A Zn atom (bonded to 4 O at 1.93 to 2.06 Å) in amorphous-phase InGaZnO4 (quenched sample no. 1, free of defects) was studied in LAK on r²SCAN geometries (remark: such values missed their lab check; a learned potential made the glass), where its ⁶⁷Zn quadrupolar coupling constant C_Q equals -20.6 MHz.